Simulation summary

With r²SCAN, we obtain for wurtzite Al$_{0.67}$Sc$_{0.33}$N containing 4.17 at.% yttrium relative to total cations (unstressed single-domain crystal, disorder represented by a single Al$_{30}$Sc$_{16}$Y$_{2}$N$_{48}$ quasirandom cell) (remark: not checked against measurements) an elastic constant C$_{11}$ of 297 GPa, an elastic constant C$_{12}$ of 147 GPa, an elastic constant C$_{13}$ of 130 GPa, an elastic constant C$_{33}$ of 200 GPa and an elastic constant C$_{44}$ of 100 GPa.